LAK on r2SCAN geometries run on a-InGaZnO (In:Ga:Zn = 10:1:1), O atom (bonded to 2 In and 1 Ga; 2.61 Å from the defect) at interstitial H (charge -1; as H on metal; nearest metals In at 1.8 Å, Zn at 2.2 Å, In at 2.8 Å, In at 3.2 Å and In at 3.2 Å) (remark: such values missed their lab check; a learned potential made the glass; usually not the lowest form at this charge; includes a lasting rearrangement of the glass) finished: quadrupole coupling C_Q of ¹⁷O = 4.77 MHz
r²SCAN run on a-InGaZnO (In:Ga:Zn = 2:1:3), O atom (neighbours Zn at 2.04 Å (which has 4 O), In at 2.19 Å (5 O), In at 2.22 Å (5 O), Zn at 2.27 Å (4 O); 3.88 Å from the defect) at interstitial H (charge -1; as H on metal; nearest metals In at 1.9 Å, In at 2.0 Å, In at 3.0 Å, Zn at 3.5 Å and Zn at 3.6 Å) (remark: such values missed their lab check; a learned potential made the glass; usually not the lowest form at this charge; includes a lasting rearrangement of the glass) finished: quadrupole coupling C_Q of ¹⁷O = 2.98 MHz, field-gradient asymmetry η = 0.70
r²SCAN run on amorphous indium zinc oxide with an atomic In:Zn ratio of 2:1, O atom (bonded to 4 In; 2.04 Å from the defect) at an O vacancy (charge +2; the missing O was bonded to 3 In; nearest metals In at 1.9 Å, In at 2.2 Å, In at 2.5 Å, In at 3.0 Å and In at 3.2 Å) (remark: such values missed their lab check; a learned potential made the glass) finished: quadrupole coupling C_Q of ¹⁷O = 3.02 MHz, field-gradient asymmetry η = 0.22
r²SCAN run on a-InGaZnO (In:Ga:Zn = 1:3:6), O atom (bonded to 1 In, 1 Ga and 1 Zn; 3.75 Å from the defect) at interstitial H (charge -1; as a hydroxyl; nearest metals Zn at 2.5 Å, Zn at 2.6 Å, In at 2.7 Å, In at 2.8 Å and In at 3.1 Å) (remark: such values missed their lab check; a learned potential made the glass; metals trap two of the electrons, and in HSE06 such forms are almost never as stable as charge +1) finished: quadrupole coupling C_Q of ¹⁷O = 5.04 MHz, field-gradient asymmetry η = 0.59
HSE06 on r2SCAN geometries run on amorphous gallium zinc oxide with an atomic Ga:Zn ratio of 1:1, O atom (bonded to 2 Ga and 1 Zn; to 2 Ga and 2 Zn without the defect; 2.70 Å from the defect) at an O vacancy (charge +2; the missing O was bonded to 2 Ga and 1 Zn; nearest metals Ga at 2.0 Å, Ga at 2.4 Å, Zn at 2.7 Å, Ga at 3.5 Å and Ga at 3.7 Å) (remark: such values missed their lab check; a learned potential made the glass) finished: quadrupole coupling C_Q of ¹⁷O = 5.23 MHz
r²SCAN run on amorphous In-Ga-Zn oxide (In:Ga:Zn = 1:3:2), O atom (bonded to 2 Ga and 1 Zn; 2.44 Å from the defect) at an O vacancy (charge 0; the missing O was bonded to 3 Ga; nearest metals Ga at 1.6 Å, Ga at 2.5 Å, Zn at 2.6 Å, Ga at 2.6 Å and Ga at 3.3 Å) (remark: such values missed their lab check; a learned potential made the glass) finished: quadrupole coupling C_Q of ¹⁷O = 4.92 MHz, field-gradient asymmetry η = 0.87
r²SCAN run on amorphous In-Ga oxide (In:Ga = 3:1), O atom (bonded to 2 In and 1 Ga; 3.11 Å from the defect) at an O vacancy with one H 2.3 Å away (charge -1; as H on metal; the missing O was bonded to 4 In; the metals nearest to the vacant site are Ga at 1.6 Å, In at 2.2 Å, In at 2.3 Å, In at 2.6 Å and In at 3.7 Å) (remark: such values missed their lab check; a learned potential made the glass; it may ionize in a larger cell; metals trap two of the electrons, and in HSE06 such forms are almost never as stable as charge +1) finished: quadrupole coupling C_Q of ¹⁷O = 5.28 MHz, field-gradient asymmetry η = 0.31
r²SCAN run on amorphous indium zinc oxide with an atomic In:Zn ratio of 5:1, O atom (bonded to 3 In; 3.30 Å from the defect) at interstitial H (charge +1; as a hydroxyl; nearest metals In at 2.7 Å, Zn at 2.7 Å, In at 2.8 Å, In at 2.9 Å and In at 3.2 Å) (remark: such values missed their lab check; a learned potential made the glass; includes a lasting rearrangement of the glass) finished: quadrupole coupling C_Q of ¹⁷O = 4.78 MHz, field-gradient asymmetry η = 0.71
HSE06 on r2SCAN geometries run on amorphous In-Ga oxide (In:Ga = 1:2), O atom (bonded to 1 In and 2 Ga; 2.70 Å from the defect) at an O vacancy holding one H (charge +1; as H on metal; the missing O was bonded to 3 Ga; nearest metals Ga at 1.9 Å, Ga at 1.9 Å, Ga at 2.6 Å, In at 3.2 Å and Ga at 3.3 Å) (remark: such values missed their lab check; a learned potential made the glass) finished: quadrupole coupling C_Q of ¹⁷O = 4.86 MHz
HSE06 on r2SCAN geometries run on a-Ga2O3, O atom (bonded to 3 Ga; 3.48 Å from the defect) at an O vacancy (charge +2; the missing O was bonded to 3 Ga; nearest metals Ga at 1.9 Å, Ga at 2.4 Å, Ga at 2.7 Å, Ga at 3.0 Å and Ga at 3.2 Å) (remark: such values missed their lab check; a learned potential made the glass) finished: quadrupole coupling C_Q of ¹⁷O = 5.31 MHz
r²SCAN run on amorphous indium gallium oxide with an atomic In:Ga ratio of 2:1, O atom (bonded to 3 In and 1 Ga; 3.14 Å from the defect) at interstitial H (charge -1; as a hydroxyl; nearest metals In at 2.5 Å, Ga at 2.6 Å, In at 2.6 Å, In at 2.7 Å and In at 3.3 Å) (remark: such values missed their lab check; a learned potential made the glass; metals trap two of the electrons, and in HSE06 such forms are almost never as stable as charge +1) finished: quadrupole coupling C_Q of ¹⁷O = -1.50 MHz, field-gradient asymmetry η = 0.68
r²SCAN run on a-InGaZnO (In:Ga:Zn = 1:1:2), O atom (bonded to 2 Ga and 2 Zn; 3.74 Å from the defect) at interstitial H (charge -1; as a hydroxyl; nearest metals Ga at 2.3 Å, Zn at 2.4 Å, In at 3.0 Å, Ga at 3.1 Å and In at 3.1 Å) (remark: such values missed their lab check; a learned potential made the glass; it may ionize in a larger cell; metals trap two of the electrons, and in HSE06 such forms are almost never as stable as charge +1) finished: quadrupole coupling C_Q of ¹⁷O = 3.17 MHz, field-gradient asymmetry η = 0.80